hexagonal LaScCu₄ (P6/mmm) by DFT (PBEsol) → ΔHf -0.2 eV atom⁻¹
K4AuCuP2 (C2/m) by DFT (PBEsol) → ΔHf -0.4 eV atom⁻¹
monoclinic V₃SeS₃ (Cm) by DFT (PBEsol) → ΔHf -1.0 eV atom⁻¹
orthorhombic Ta₃NbIr₅ (Imm2) by DFT (PBEsol) → ΔHf -0.6 eV atom⁻¹
oP10-iron tetraboride by SevenNet-0 (machine-learned potential) → ΔHf -0.3 eV atom⁻¹
Bi2TeSeS (C2/m) by r2SCAN meta-GGA (remark: doubtful: it includes the strain energy of another functional's geometry) → ΔHf -0.4 eV atom⁻¹
monoclinic Si₅CGe₄ (Cm) by PET-MAD-S 1.6 (machine-learned potential) → ΔHf 0.2 eV atom⁻¹
rhombohedral InAlSb₂ (R3m) by r2SCAN meta-GGA → ΔHf -0.2 eV atom⁻¹
Mg3ZnGe2O8 (R-3m) by GAM (remark: doubtful: it includes the strain energy of another functional's geometry) → ΔHf -1.9 eV atom⁻¹
rhombohedral Ti₄Ir₃ (R3̄) by GAM (remark: doubtful: it includes the strain energy of another functional's geometry) → ΔHf -0.7 eV atom⁻¹
orthorhombic BaSn₂Te₃ (Pmc2₁) by HSE06 hybrid DFT → ΔHf -0.8 eV atom⁻¹
tetragonal Y₈CuAu₅Zn₂ (I4/mmm) by r2SCAN meta-GGA → ΔHf -0.7 eV atom⁻¹